First-principles data

Calculations on an isolated pair of neutral Sc and Re atoms (lowest electronic state found) with scalar-relativistic r2SCAN yield a highest occupied orbital energy (0.3 Å apart) of -3.73 eV, a highest occupied orbital energy (0.35 Å apart) of -4.62 eV, a highest occupied orbital energy (0.4 Å apart) of -4.47 eV, a highest occupied orbital energy (0.45 Å apart) of -4.34 eV, a highest occupied orbital energy (0.5 Å apart) of -4.17 eV and a highest occupied orbital energy (0.6 Å apart) of -4.06 eV. Calculations on an isolated system of one neutral nitrogen atom and one neutral calcium atom (lowest electronic state found) with scalar-relativistic r2SCAN yield a highest occupied orbital energy (0.9 Å apart) of -2.10 eV, a highest occupied orbital energy (1 Å apart) of -1.85 eV, a highest occupied orbital energy (1.1 Å apart) of -2.36 eV, a highest occupied orbital energy (1.2 Å apart) of -2.77 eV, a highest occupied orbital energy (1.3 Å apart) of -3.13 eV and a highest occupied orbital energy (1.4 Å apart) of -3.49 eV.